Within HISS, Zn3As2 (P42/nmc) (on the r2SCAN structure) is found to have a calculated band gap of 0.9 eV. As measured, Zn3As2 (tetragonal) has a band gap of 0.93 eV (300 K).